Simulation summary

* Cl3I3PbTi, two-dimensional crystal, in-plane strain: -1.6%, biaxial: PW91 (remark: doubtful) ionization potential (IP) 6.00 eV
* BiGaSeTe2, sheet: DFT (r2SCAN) ionization potential (IP) 5.60 eV
* ordered W0.5Mo0.5S2, two-dimensional crystal, in-plane strain: +4%, biaxial: DFT (PBE) ionization potential (IP) 5.58 eV
* GaSe, two-dimensional crystal, in-plane uniaxial ε = +3%, ⊥ shortest lattice translation: DFT (PBE) ionization potential (IP) 5.75 eV
* SSeSn, two-dimensional crystal: DFT (PBE) (remark: doubtful) ionization potential (IP) 6.76 eV
* PPbSe3, two-dimensional crystal, lattice fixed to that of PbPTe3: DFT (LDA) ionization potential (IP) 5.92 eV
* ClScTe, two-dimensional crystal, lattice fixed to that of GaTeCl: DFT (r2SCAN) ionization potential (IP) 7.46 eV
* GeS4Sb2, two-dimensional crystal, in-plane strain: -1%, biaxial: optB88-vdW (remark: doubtful) ionization potential (IP) 5.14 eV
* GeSb2Se4, two-dimensional crystal: SCAN (remark: doubtful) ionization potential (IP) 5.88 eV
* ordered Ta0.5Nb0.5SeSI2, two-dimensional crystal: DFT (PBE) ionization potential (IP) 5.02 eV
* AlN, two-dimensional crystal: DFT (PBE) ionization potential (IP) 5.32 eV
* AlBP2, two-dimensional crystal: DFT (PBE) ionization potential (IP) 5.26 eV
* ordered Hf0.5Ti0.5AsBr, two-dimensional crystal, in-plane strain: +2%, biaxial: PBE+U (remark: doubtful) ionization potential (IP) 5.23 eV
* ordered Hf0.5Zr0.5Se2, two-dimensional crystal, uniaxial strain of -3% parallel to the shortest primitive vector: DFT (PBEsol) ionization potential (IP) 5.26 eV
* Sb2Se2Te, sheet, +4.5% biaxial strain in its plane: DFT (PBE) (remark: doubtful) ionization potential (IP) 5.27 eV
* MoS2, two-dimensional crystal, uniaxial strain of -0.5% parallel to the shortest primitive vector: DFT (LDA) ionization potential (IP) 6.03 eV